Computed values

[r²SCAN] Zr₆TcTe₂ (zirconium technetium telluride) (space group P6̄2m): E_form = -0.6 eV per atom
[r²SCAN] LuMgNi2B8 (space group Amm2): elastic shear modulus = 133 GPa, modulus of elasticity in tension = 328 GPa
[r²SCAN] YPtSi (yttrium platinum silicide) (space group Pnma): E_form = -1.3 eV per atom
[HSE] Bi6WO12 (space group R-3): calculated direct gap Eg^dir = 3.67 eV
[r²SCAN+rVV10] AgHoTe₂ (silver holmium telluride) (space group P4̄2₁m): E_form = -1.1 eV per atom
[r²SCAN] Li₂NiGe₂ (lithium nickel germanide) (space group I4₁/amd): net magnetization = 0.0 μB/atom
[optB86b-vdW] indium sulfide bromide (space group R3m): calculated density = 4.74 g/cc, ΔE vs. competing phases = -9 meV atom⁻¹
[HSE] LaAgO2 (space group I41/amd): calculated energy gap = 1.5 eV
[r²SCAN] dititanium oxide (space group R3̄m): net magnetization = 0.0 μB/atom
[linear response in PBEsol] RaAu intermetallic (space group Pm3̄m): EPC constant λ = 0.60
[r²SCAN] nickel disilicide (space group Fm3̄m): room-temperature resistivity = 12 μΩ·cm [measured: resistivity = 50 μΩ cm (approximate value, silicide formed at 750 C)]
[r²SCAN with independent particles and HSE06's gap, at 589 nm] TiGeO3 (space group R-3): birefringence at 589 nm (if below the direct band gap) = 0.216, n at 589 nm (for ħω < direct Eg) = 2.41
[HSE] Ba2 F1 N1 (space group P3̄m1): calculated energy gap = 2.5 eV
[r²SCAN] Li₃Tl₂Pb intermetallic (space group P3̄m1): E_form = -0.3 eV per atom
[r²SCAN] Ca2 Ge1 O6 Ti1 (space group P2₁/c): calculated density = 4.58 g/cc, ΔE vs. competing phases = 20 meV atom⁻¹, atomization energy per atom = 5.95 eV per atom
[r²SCAN+rVV10] Sr₂GaNbO₆ (strontium gallium niobium oxide) (space group I4/mmm): electron DOS mass = 3.76 mₑ, lightest principal electron mass = 0.67 mₑ, largest principal value of the conduction-band effective mass tensor = 3.48 mₑ, energy of the next band above the CBM at the same k-point, relative to the CBM = 0.00 eV, hole density-of-states effective mass = 3.86 mₑ, mh* along the lightest direction = 1.23 mₑ